Simulation summary

Q: What does DFT (PBEsol) give for a single Cu adatom on a WSe2 monolayer (remark: the same calculation in r2SCAN+rVV10 missed its lab check on metal adatoms)?
A: The energy of adsorption from the free atom (negative for stable adsorption) is -1.381 eV.

Task: estimate the ωB97X-D3(BJ) result for the gas-phase ligand exchange Ti(N(CH3)2)4 + BH3 → TiH(N(CH3)2)3 + BH2N(CH3)2.
Answer: r(Ti–N) of the reacting bond in the first reactant 1.90 Å, Ti–N Mayer bond order in the first reactant (reacting bond) 0.96, Hirshfeld charge q_Ti in reactant 1 0.51 e, bond distance d(B–H) (reactant 2, reacting bond) 1.20 Å, MBO(B–H) for the reacting bond in the second reactant 0.98 and net atomic charge of B in the second reactant from Hirshfeld analysis 0.18 e

Task: estimate the DD-r2SCAN result for Hg on the Si site in β-Si3N4 (total spin moment of 1 μB in the -3 charge state and 0 μB in the -4 charge state) (remark: it has rearranged away from the named sites; one charge is never the lowest (negative U); an unsure charge correction).
Answer: ΔQ in the one-dimensional configuration coordinate diagram (-3/-4) 4.45 amu^½ Å and largest atomic displacement between the -3 and -4 charge states 0.29 Å

Q: What does DFT (PBEsol) give for h-BN-like Al0.75Sc0.25N with 4.17% In substitution on the cation sublattice, layers constrained to be planar (zero pressure, one Al34Sc12In2N48 SQS) (remark: not checked against measurements)?
A: The relative energy with respect to the wurtzite phase is 104.2 meV per formula unit.

Q: What does CCSD(T) with measured sublimation enthalpies give for the reaction RuO4(g) + 8 HCOOH(g) → Ru(s) + 8 CO2(g) + 4 H2(g) + 4 H2O(g)?
A: The reaction enthalpy at 298 K is -9.05 eV.

Q: What does r2SCAN ΔSCF give for an O atom (neighbours Ga at 1.82 Å (which has 4 O), In at 2.08 Å (5 O), In at 2.18 Å (6 O)) in In-Ga-Zn oxide (amorphous, 5:1:3 metal atomic ratio) (defect-free quenched configuration #3) (remark: not checked against measurements; a learned potential made the glass)?
A: The O 1s binding energy relative to the average for oxygen in the defect-free film is -0.02 eV.

Task: estimate the harmonic transition-state theory on optB88-vdW//rev-vdW-DF2 result for the formation of surface-bound Ti(CH3CH(CH3)O)3 and CH3CH(CH3)O fragments from adsorbed Ti(CH3CH(CH3)O)4 on the (110) face of Al3Ti terminated by Al atoms (remark: the same calculation in rev-vdW-DF2 missed its lab check on barriers).
Answer: log10 kf(200 °C) in s⁻¹ 5.5, log10 kf(300 °C) in s⁻¹ 6.9, log10 kf(400 °C) in s⁻¹ 7.9, log10(k_rev/s⁻¹) at 300 °C, per site at unit coverages 6.2 and log10 of the reaction probability per gas-surface collision at 300 °C 0.0

Task: estimate the scalar-relativistic PBE0 result for a pair of neutral F and Cd atoms in vacuum (zero of energy at infinitely separated atoms, lowest electronic state obtained) (remark: not checked against measurements).
Answer: interaction energy ΔE_int at 1.8 Å -2.156 eV

Q: What does RPBE on r2SCAN geometries give for interstitial N at the coherent twin boundary on (111) in Pt [Fm-3m] (remark: not checked against measurements)?
A: The segregation energy at the lowest-energy site in the fault (negative = bound) is -0.171 eV.

Q: What does r2SCAN molecular dynamics give for the Ge PKA in SiGe [F-43m, no. 216] (PKA coordinated by 4 Si, 144-atom supercell, 0 K, recoil direction [0.17 -1 0.01], 48° from the direction to a bonded neighbor, impact parameter 1.6 Å with the Si atom 4.3 Å ahead, single trajectory, PKA energy 18.8 eV)?
A: The potential energy relative to the perfect crystal at 58.5 fs is 10.44 eV, the potential energy relative to the perfect crystal at 89.19 fs is 12.84 eV, the potential energy relative to the perfect crystal at 132.49 fs is 14.77 eV, the potential energy relative to the perfect crystal at 196.61 fs is 13.28 eV, the potential energy relative to the perfect crystal at 299.43 fs is 11.73 eV and the potential energy relative to the perfect crystal at 445.98 fs is 11.93 eV.

Q: What does r2SCAN meta-GGA give for an O atom (bonded to 1 In and 2 Ga; to 2 In and 2 Ga without the defect; 2.45 Å from the defect) at interstitial H (charge -1; as a hydroxyl; nearest metals Zn at 2.4 Å, Ga at 2.4 Å, Ga at 2.8 Å, Ga at 3.4 Å and Ga at 3.6 Å) in a-InGaZnO4 model prepared by cooling at 270 K/ps (remark: such values missed their lab check; a learned potential made the glass; metals trap two of the electrons, and in HSE06 such forms are almost never as stable as charge +1; includes a lasting rearrangement of the glass)?
A: The electric quadrupole coupling constant C_Q of the O-17 nucleus is 3.83 MHz and the electric-field-gradient (EFG) asymmetry η is 0.44.

Q: What does scalar-relativistic r2SCAN give for a pair of neutral He and N atoms in vacuum (energy: CM frame, scattering: classical, potential: repulsive part, state: lowest found) (remark: not checked against measurements)?
A: The momentum-transport cross section for collisions at 100 eV is 0.571 Å², the momentum-transport cross section for collisions at 300 eV is 0.255 Å², the momentum-transport cross section for collisions at 1000 eV is 0.0758 Å² and the momentum-transport cross section for collisions at 3000 eV is 0.0184 Å².

Q: What does HSE06 on r2SCAN geometries give for an O atom (bonded to 2 In and 2 Zn; 3.39 Å from the defect) at an O vacancy holding one H (charge -1; as H on metal; the missing O was bonded to 1 Ga and 2 Zn; nearest metals Zn at 1.6 Å, Ga at 1.6 Å, Zn at 2.2 Å, Zn at 2.6 Å and In at 3.3 Å) in In-Ga-Zn oxide (amorphous, 2:1:1 metal atomic ratio) (remark: such values missed their lab check; a learned potential made the glass; the structure isn't a minimum in HSE06; it may ionize in a larger cell; metals trap two of the electrons, and in HSE06 such forms are almost never as stable as charge +1)?
A: The electric quadrupole coupling constant C_Q of the O-17 nucleus is 2.05 MHz.

Q: What does rev-vdW-DF2 give for the elementary step CH3C(O)CHC(CH2)O* → CH3C(O)CHCCH2* + O* on the Si-terminated (011) surface of PtSi (axes b < a < c) (remark: this method missed its lab check)?
A: The barrier height from the adsorbed reactant to the transition state is 1.34 eV.

Task: estimate the harmonic transition-state theory on RPBE//rev-vdW-DF2 result for the reaction CH2NH* → CH2N* + H* on Mo(111).
Answer: log10 kf(200 °C) in s⁻¹ 2.9, log10 kf(300 °C) in s⁻¹ 4.7, log10 kf(400 °C) in s⁻¹ 5.9, log10(k_rev/s⁻¹) at 300 °C, per site at unit coverages 1.9 and log10 of the reaction probability per gas-surface collision at 300 °C 0.0

Task: estimate the HSE06 on r2SCAN+rVV10 geometries result for tetragonal (P42/nmc) ZrO2 with Si on 3.12% of the cation sites and uncompensated vacancies on 1.56% of the O sites (stress-free, one quasi-random Zr31SiO63 cell) (remark: the same calculation in r2SCAN+rVV10 missed its lab check).
Answer: energy above the polar orthorhombic phase (Pca2_1) -3.0 meV per formula unit

Q: What does rev-vdW-DF2 give for substitutional B at a top-layer Ni site of the Ni-terminated δ-Ni2Si(100) surface (crystal axes b, a, c in order of increasing length)?
A: The signed vertical distance of B above the clean slab's top atoms is -0.57 Å, the displacement Δr of B from its nominal lattice site is 0.61 Å, the distance from the boron atom to its nearest nickel neighbor is 1.98 Å, the distance from the boron atom to its nearest silicon neighbor is 2.17 Å, the QTAIM charge of B is -0.44 e and the maximal displacement magnitude among host atoms is 0.20 Å.

Task: estimate the B3LYP-D4/C-PCM with no outer waters result for the neutral complex [Ni(C3H2O4)(H2O)4] in water (octahedral, triplet, ligand bound by 2 carboxyl O; ligand, in any protonation state: malonate).
Answer: r(Ni–O_carboxyl) 2.013 Å, shortest Ni–O(aqua) bond length 2.113 Å and length of the longest nickel–water bond 2.128 Å

Task: estimate the binary-encounter-Bethe (BEB) theory on Hartree-Fock orbitals with an ωB97M-V threshold result for gaseous SiCl3(dmp) (name: trichloro(3-dimethylaminopropyl)silane) (remark: not checked against measurements).
Answer: peak total electron-impact ionisation cross-section 26.6 Å² and incident electron energy at maximum ionization cross section 74 eV

Task: estimate the transition-state theory on r2SCAN+rVV10 result for the reaction Ru(EtCp)2 → Ru(EtCp)* + EtCp* (Ru(EtCp)2 = bis(ethylcyclopentadienyl)ruthenium) at a full inhibitor layer of butanethiol (bound by BuSH → C4H9S* + ½ H2; 6.1 per nm²) on bare cobalt(0001) (1.47 nm² slab cell, gas phase at 10 Pa) (remark: not checked against measurements; a surface atom is drawn up, over an unknown barrier; from a constrained structure, not a true saddle; the top may be a constrained point on the way into the layer; with estimated vibrations).
Answer: log10 of the attempt frequency for reaction from the adsorbed state in s⁻¹ at 250 °C 13.1 and log10(k/s⁻¹) from the adsorbed state at 250 °C -32.9

Q: What does r2SCAN on PBEsol geometries give for randomly placed Zr vacancies in Al3Zr [I4/mmm] (D023 structure, 2.9 per 100 lattice sites, or 12% of the Zr sites)?
A: The approx. Zr share of PDOS(EF) is 69 % and the approx. Al share of PDOS(EF) is 31 %.

Task: estimate the rev-vdW-DF2 result for TaH3Cp adsorbed on N-terminated ε-TaN(10-11).
Answer: adsorbate net charge from Bader charge analysis 0.11 e, adsorption-induced work function change at a coverage of one adsorbate per 1.12 nm² -0.68 eV and highest adsorbate normal-mode frequency (harmonic approximation) 3165 1/cm

Q: What does ωB97X-D3(BJ) give for gaseous BH(PH3)⁺ (doublet, cation of: hydrido(phosphine)boron)?
A: The net atomic charge of boron in the Hirshfeld scheme is 0.27 e, the Hirshfeld charge of the monatomic H ligand on the B center is 0.02 e, the phosphine Hirshfeld charge is 0.71 e, the spin population (Hirshfeld) of the boron atom is 0.76, the unpaired spin population on the terminal H of the central B from Hirshfeld analysis is 0.04 and the Hirshfeld spin population of the coordinated phosphine is 0.20.

Task: estimate the CCSD(T)//ωB97X-D3(BJ) result for dissociative electron ionisation of an isolated Ru(CO)3 molecule into Ru(CO)2⁺, neutral CO and 2 outgoing electrons (remark: not checked against measurements; a large triples correction).
Answer: Eth (thermochemical, 0 K) 9.20 eV

Q: What does collision-limit rate theory on PW6B95-D3(BJ)//ωB97X-D3(BJ) give for gas-phase ligand exchange between SnCl2 and Zn(C2H5)2 to form Sn(C2H5)Cl and Zn(C2H5)Cl (remark: not checked against measurements; no saddle was found, and the real rate may be far lower)?
A: The decadic logarithm of an upper limit on the reaction rate constant in cm³ per molecule per second at 100 °C in the high-pressure limit is -9.6, the decadic logarithm of an upper limit on the reaction rate constant in cm³ per molecule per second at 200 °C in the high-pressure limit is -9.6, the decadic logarithm of an upper limit on the reaction rate constant in cm³ per molecule per second at 300 °C in the high-pressure limit is -9.6 and the decadic logarithm of an upper limit on the reaction rate constant in cm³ per molecule per second at 400 °C in the high-pressure limit is -9.5.

Q: What does r2SCAN-D4/SMD//B3LYP-D4 give for the aqueous reaction HOOCCOOH + Zn(OH)(OZn(OH)(H2O)2)(H2O)2 → Zn(OH)(OC(O)(C(O)(OH)))(H2O)2 + Zn(OH)2(H2O)2 (undissociated molecules at 1 mol/L in pure water, no explicit solvent) (remark: checked against only a few measurements)?
A: The ΔG_rxn at 25 °C is -10.3 kJ mol⁻¹.

Q: What does LAK with a full core hole on r2SCAN geometries give for the O atom (of those within 4 Å) whose 1s level changes most at an O vacancy (charge 0) in a-InZnO (In:Zn = 1:3) (remark: such values missed their lab check; a learned potential made the glass; most sites may ionize in a larger cell; some sites aren't minima in HSE06; some sites include a lasting rearrangement of the glass)?
A: The arithmetic mean of the oxygen K-edge onsets of the 3 sites whose bonding environment is 4 Zn (defined at 0.25 Mb, 1 eV spectral broadening, energy axis calibrated with the measured ZnO peak) is 531.95 eV, the normalized first moment of the O K-edge absorption spectrum over 528–548 eV (1 eV broadening, calibrated to the measured ZnO peak, 16-site average) is 538.39 eV, the O K-edge NEXAFS centroid position over 528–548 eV, lowest among 16 sites, after broadening by 1 eV and aligning to the peak measured for ZnO is 537.86 eV, the O K-edge absorption centroid (528–548 eV, 1 eV broadening, calibrated to the measured ZnO peak, maximum over 16 sites) is 538.88 eV, the 1-sigma spread of the intensity-weighted mean energy of the O K-edge absorption over 16 sites is 0.30 eV and the O K-edge XAS centroid (528–548 eV, 1 eV broadening, calibrated to the measured ZnO peak), averaged over the 3 sites bonded to 3 In and 1 Zn is 538.15 eV.

Q: What does r2SCAN+rVV10 give for Te on Mo's site in free-standing monolayer 2H-MoTe2 (remark: such values missed their lab check)?
A: The (+2/+1) level relative to the valence band maximum is -0.54 eV, the (+2/+1) level's depth below the conduction band minimum is 1.71 eV, the absolute (+2/+1) transition level (vacuum level = 0) is -5.62 eV, the (+1/0) level relative to the valence band maximum is 0.07 eV, the (+1/0) level's depth below the conduction band minimum is 1.10 eV and the absolute (+1/0) transition level (vacuum level = 0) is -5.01 eV.

Task: estimate the transition-state theory on r2SCAN+rVV10 result for the reaction [C11H19O2]* + Ru(EtCp)2 → EtCp* + [C11H19O2]Ru(EtCp)* (Ru(EtCp)2 = bis(ethylcyclopentadienyl)ruthenium) at a full inhibitor layer of 2,2,6,6-tetramethyl-3,5-heptanedione (enol) (bound by Hthd + OH* → C11H19O2* + H2O; 1.4 per nm²), less one molecule per cell, on a-SiO2 slab with 4.1 surface OH per nm² (1.45 nm² slab cell, gas phase at 10 Pa) (remark: not checked against measurements; from a constrained structure, not a true saddle; one patch of a glass that a learned potential made; the slab has a lower form; with estimated vibrations).
Answer: log10 of the attempt frequency for reaction from the adsorbed state in s⁻¹ at 250 °C 13.2 and log10(k/s⁻¹) from the adsorbed state at 250 °C -48.4

Task: estimate the r2SCAN on r2SCAN+rVV10 geometries result for a Si atom (in SiH; bonded to H, and to 3 Ir of the surface; one of 2 alike) of reacted Si2H6 (split into H2Si2 (on Ir) and 4 × H (on Ir)) on bare Ir(111) (coverage 0.98 per nm²) (remark: other products may be lower).
Answer: initial-state Bader charge of Si (no core hole) 1.94 e, Bader charge of Si with the core hole (hole charge included) 0.55 e, adsorbate's uptake of Bader electrons in response to core ionisation (overstates the charge transfer) 2.04 and peak-to-peak variation of the initial-state silicon 2p3/2 shift among like atoms 0.15 eV

Task: estimate the PBE0-D3(BJ) result for the gas-phase reaction In(NiPr2)3 → InH(NiPr2)2 + iPrN=CMe2 (remark: not checked against measurements).
Answer: enthalpy of activation at 298 K (one step) 126.5 kJ mol⁻¹ and Δ‡S (one step, 298 K, 1 bar) -17 J/(mol K)

Q: What does r2SCAN+rVV10 give for the ligand transfer Cl* + CF3COOH → CF3COO* + HCl, which hands CF3COO to a top Cu atom (originally bonded to 3 Cl) on CuCl surface with (110) orientation (surface area of 1.60 nm² per cell) (remark: the ligand ends on another atom; the whole slab distorted, so it may not be the real surface)?
A: The O-Cu distance in the product between the atoms that were meant to bond is 4.11 Å.